Simulation summary

Fe3Al2Ge (P63/mmc) was studied in DFT-r2SCAN, where its compression modulus equals 143 GPa.

the (102) AgCd2GaS4 surface (I-42m) was studied in DFT-r2SCAN, where its E_surf equals 0.48 J m⁻².

Rb2Pb2Ge2O7 (P-3m1) was studied in G0W0@r²SCAN (with r²SCAN's spin-orbit coupling added), where its smallest direct bandgap in single-shot GW (G₀W₀) with spin–orbit effects equals 5.32 eV and its theoretical difference between the direct and fundamental band gaps (G0W0+SOC) equals 0.17 eV.

Within DFT-r2SCAN, Ta4CoGe (I422) (no spin) is found to have a volume per atom of 16.0 Å3/atom.

The (26-1) surface of Hf2Ni6Pt (C2/m) (no spin) was studied in DFT-r2SCAN, where its E_surf equals 2.23 J m⁻².

BaPt (P6_3/mmc) was studied in rev-vdW-DF2, where its calculated density equals 9.16 g cm⁻³, its decomposition energy (negative if stable) equals -23 meV atom⁻¹ and its density of states at the Fermi energy equals 0.25 per eV per atom.

Within DFT-r2SCAN, the (001) RbGdPdO3 surface (C2/m) is found to have an ionisation energy of 1.96 eV.

Within optB86b-vdW, PdTeSe (P-3m1) is found to have a calculated density of 7.77 g cm⁻³, a decomposition energy (negative if stable) of 25 meV atom⁻¹ and a density of states at the Fermi energy of 0.47 per eV per atom.

MnPtZn2 (Pmmn) was studied in DFT-r2SCAN, where its volume per atom equals 14.2 Å3/atom.

molybdenum tetraphosphide (C2/c) was studied in DFT-PBEsol, where its net magnetization equals 0.00 μB per atom.

the (001) CsRu2S2 surface (I4/mmm) was studied in DFT-r2SCAN, where its E_surf equals 0.33 J m⁻².

Within DFT-r2SCAN, Zr10Al6N2Cl (C2/m) (NSP calculation) is found to have a volume per atom of 18.2 Å3/atom.

Ca2BiO2(AsO4) (Cmc2_1) was studied in r²SCAN+U, scaled to measurement, where its Mn²⁺ emission energy (r2SCAN+U) equals 1.92 eV.

CaAlO(BO3) (Ccc2) was studied in DFT-r2SCAN, where its depth of the in-gap state of the self-trapped hole equals 2.63 eV and its EST(h⁺) equals 1.174 eV.

the (12-32) NaBa3SbO6 surface (R-3c) was studied in DFT-r2SCAN, where its E_surf equals 0.99 J m⁻².

Within DFT-r2SCAN, Cu2ZrSn (Fm-3m) is found to have a net magnetization of 0.00 μB per atom.

NaTaSb2 (R-3m) was studied in r²SCAN+rVV10, where its volume per atom equals 24.3 Å3/atom.

Within DFT-r2SCAN, the (110) VMnGa5 surface (Cmmm) is found to have a work function of 4.40 eV.

Within DFT-r2SCAN, PdAl (P213) is found to have a volume per atom of 14.4 Å3/atom.

Fe2O(BO3) (P2_1/c) was studied in r²SCAN+U, where its ΔEf equals -1.99 eV/atom.

Within the study of adsorption in HSE06+D4 (starting from r²SCAN's structures), the (20-1) Sc3PtGe3 surface (C2/m) is found to have an adsorption energy of oxygen from HSE06 with the D4 dispersion correction of -1.31 eV.

Tm3Pd8Sb4 (Fm-3m) was studied in DFT-PBEsol, where its volume per atom equals 18.3 Å3/atom.

K2TiS3 (C2/c) was studied in r²SCAN+rVV10, where its elastic shear modulus equals 12.6 GPa and its elastic modulus equals 33.2 GPa.

Within DFT-HSE06, Mo2O3 (P4/mbm) is found to have a theoretical band gap of 0.00 eV.

Within DFT-r2SCAN, LiPd6Te (I4/mmm) is found to have a calculated density of 10.48 g cm⁻³, a decomposition energy (negative if stable) of 14 meV atom⁻¹, a cohesive energy of 3.86 eV/atom and a density of states at the Fermi energy of 0.53 per eV per atom.

Experimentally, BaCu2SnSe4 (Ama2) has a band gap of 1.72 eV (orthorhombic). copper barium tin selenide (Ama2) was studied in DFT-HSE06, where its theoretical band gap equals 1.54 eV.

Ba4VN4 (P-1) was studied in DFT-r2SCAN, where its ε∞ (r2SCAN) equals 11.94.

Within r²SCANh, ordered Cd0.125Zn0.875TiN2 (P1) is found to have a volume per atom of 12.1 Å3/atom.

RbC4O3N2H4Cl (P2_1/c) was studied in DFT-r2SCAN, where its compression modulus equals 15 GPa.

Cu2ZnSnTe3Se (P1) was studied in r²SCAN+rVV10, where its calculated density equals 6.00 g cm⁻³, its decomposition energy (negative if stable) equals 38 meV atom⁻¹ and its cohesive energy equals 3.25 eV/atom.

Sr2Rh (P-3m1) was studied in DFT-r2SCAN, where its elastic shear modulus equals 5 GPa and its elastic modulus equals 13 GPa.

Ba2ZnAs2 (Ibam) was studied in DFT-PBEsol, where its net magnetization equals 0.00 μB per atom.